{"compound": "CeZnB5O10", "space_group": "P21/c, no. 14", "method": "r2SCAN+U", "electron effective mass m* [mₑ]": 40.00}
{"compound": "NaLiSb2S4", "space_group": "C2, no. 5", "method": "r²SCAN", "Na-site Vzz [×10²¹ V/m²]": 0.21, "Na quadrupolar asymmetry parameter ηQ": 0.16, "magnitude of the Na quadrupole coupling constant [MHz]": 0.529, "highest zero-field quadrupole resonance frequency of the Na nuclei [MHz]": 0.266, "Li-site Vzz [×10²¹ V/m²]": 0.047, "Li quadrupolar asymmetry parameter ηQ": 0.87}
{"compound": "ZrRh2Si2", "space_group": "I4/mmm, no. 139", "method": "r²SCAN", "average partial charge on zirconium by Bader partitioning [e]": 1.73, "average partial charge on rhodium by Bader partitioning [e]": -1.12, "average partial charge on silicon by Bader partitioning [e]": 0.26}
{"compound": "Heusler Fe2CrSi", "method": "r²SCAN", "electron effective mass m* [mₑ]": 1.90}
{"compound": "Ba2MnScTe5", "space_group": "Cmc21", "method": "r2SCAN+rVV10", "modulus of elasticity in shear [GPa]": 14.0, "elastic modulus [GPa]": 36.8, "ν": 0.31, "crystallographic density Dx [g/cm3]": 5.51, "bulk modulus [GPa]": 31.6, "universal anisotropy index (5G_V/GR + KV/KR − 6)": 1.4}
{"compound": "ScTi3Co4", "space_group": "P4/mmm, no. 123", "method": "r²SCAN", "plasma frequency [eV]": 4.14, "root-mean-square Fermi velocity [×10⁵ m/s]": 4.49, "interconnect figure of merit ρλ [×10⁻¹⁶ Ω m²]": 13.4, "smallest principal plasma frequency [eV]": 4.11, "largest principal plasma frequency [eV]": 4.19, "resistivity scaling figure of merit ρλ for the best axis [×10⁻¹⁶ Ω m²]": 13.4}
{"compound": "EuPd2Bi2", "space_group": "P4/nmm, no. 129", "method": "r2SCAN+rVV10", "average Bader volume of Eu [Å^3]": 22.4, "average Bader volume of Pd [Å^3]": 22.8, "average Bader volume of Bi [Å^3]": 27.6}
{"compound": "Nd3TaO7", "space_group": "C2221, no. 20", "method": "r2SCAN shifted to the HSE06 gap", "index of refraction for a-polarized light (589 nm)": 2.07, "refractive index nb at 589 nm": 2.07, "nc(589 nm)": 2.03}
{"compound": "SrFe2Ga3", "space_group": "Cmcm", "method": "r²SCAN", "C11 [GPa]": 131, "C12 [GPa]": 40.0, "C13 [GPa]": 28.3, "C22 [GPa]": 146, "C23 [GPa]": 52.8, "C33 [GPa]": 181}
{"compound": "C3H6N8Na2O4", "space_group": "P-1, no. 2", "method": "r2SCAN+rVV10", "C24 [GPa]": 5.6, "C25 [GPa]": -9.8, "C26 [GPa]": -0.7, "C34 [GPa]": 3.4, "C35 [GPa]": -14.3, "C36 [GPa]": -0.8}
{"compound": "C3H11N6O3PS2", "space_group": "P-1, no. 2", "method": "r2SCAN+rVV10", "modulus of elasticity in shear [GPa]": 8.3, "elastic modulus [GPa]": 21.7, "ν": 0.30, "crystallographic density Dx [g/cm3]": 1.73, "bulk modulus [GPa]": 15.7, "universal anisotropy index (5G_V/GR + KV/KR − 6)": 4.4}
{"compound": "WMo3Te4Se4", "space_group": "P3m1", "method": "HSE", "calculated Eg (direct) [eV]": 0.63, "calculated SOC-corrected band gap [eV]": 0.32, "calculated minimum vertical band gap in the presence of SOC [eV]": 0.32}
{"compound": "calcite-type NiCO3", "method": "r2SCAN+U", "basal-plane hole effective mass [mₑ]": 2.7, "effective mass of holes in the c direction [mₑ]": 15}
{"compound": "Y2PtCu", "space_group": "P21/m, no. 11", "method": "r²SCAN", "C_abs/V of a small sphere in water (400–700 nm) [μm²/μm³]": 26, "C_abs/V of a small sphere in water (700–1350 nm) [μm²/μm³]": 5.8}
{"compound": "EuCl2·2H2O", "space_group": "C2/c", "method": "r2SCAN+rVV10", "Eu-site Vzz [×10²¹ V/m²]": 9.09, "Eu quadrupolar asymmetry parameter ηQ": 0.26, "magnitude of the Eu quadrupole coupling constant [MHz]": 198, "highest zero-field quadrupole resonance frequency of the Eu nuclei [MHz]": 58.8, "O-site Vzz [×10²¹ V/m²]": -12.6, "O quadrupolar asymmetry parameter ηQ": 0.88}
{"compound": "La2NiO3F2", "space_group": "Cccm, no. 66", "method": "r2SCAN+U", "highest spin moment in any atom-centred sphere [Bohr magnetons]": 1.67, "average spin splitting within 1 eV below the valence band maximum [eV]": 0.016, "average spin splitting within 1 eV above the conduction band minimum [eV]": 0.022, "stabilization energy of the best altermagnetic state over the best competing magnetic state [meV per magnetic atom]": -0.2}
{"compound": "Cs2MnV2O6Br2", "space_group": "Cmm2, no. 35", "method": "r2SCAN+U", "electron effective mass m* [mₑ]": 20.00}
{"compound": "Ba2GeBi5", "space_group": "I4mm, no. 107", "method": "r2SCAN+rVV10", "V/N [Å3/atom]": 35}
{"compound": "C16H13NO4", "space_group": "P-1, no. 2", "method": "r2SCAN with spin–orbit coupling", "SOC-induced valence-band spin splitting [meV]": 0.00, "α (VB spin splitting) [eV Å]": 0.00, "conduction-band spin splitting [meV]": 0.00, "conduction band spin splitting parameter αc [eV Å]": 0.00}
{"compound": "NbIr", "space_group": "P21/m, no. 11", "method": "r²SCAN", "C_abs/V of a small sphere in water (400–700 nm) [μm²/μm³]": 8.7, "C_abs/V of a small sphere in water (700–1350 nm) [μm²/μm³]": 4.3}
{"compound": "Y5Zn4In", "space_group": "P4/mmm, no. 123", "method": "r²SCAN", "modulus of elasticity in shear [GPa]": 38.7, "elastic modulus [GPa]": 96.9, "ν": 0.25, "crystallographic density Dx [g/cm3]": 5.83, "bulk modulus [GPa]": 65.2, "universal anisotropy index (5G_V/GR + KV/KR − 6)": 0.69}
{"compound": "Co3Ir", "space_group": "Pmm2, no. 25", "method": "r²SCAN", "number of electrons in occupied 3d states per Co atom": 7.7, "Co 3d-band center vs. EF (occupied states) [eV]": -2.67, "number of electrons in occupied 5d states per Ir atom": 8.0, "Ir 5d-band center vs. EF (occupied states) [eV]": -3.64}
{"compound": "Ti4Zn5Ga2", "space_group": "P2/m, no. 10", "method": "r²SCAN", "plasma frequency [eV]": 2.70, "root-mean-square Fermi velocity [×10⁵ m/s]": 3.00, "interconnect figure of merit ρλ [×10⁻¹⁶ Ω m²]": 21.6, "smallest principal plasma frequency [eV]": 2.30, "largest principal plasma frequency [eV]": 3.09, "resistivity scaling figure of merit ρλ for the best axis [×10⁻¹⁶ Ω m²]": 17.3}
{"compound": "Ba2UCmO6", "space_group": "Fm-3m, no. 225", "method": "r2SCAN+U shifted to the HSE06 gap", "E_onset (direct absorption, α = 10/μm) [eV]": 4.27, "direct-transition absorption coefficient α(589 nm) [per μm]": 0.00, "limiting efficiency of a 0.5-micrometre-thick solar cell based on the direct absorption spectrum [%]": 0.0}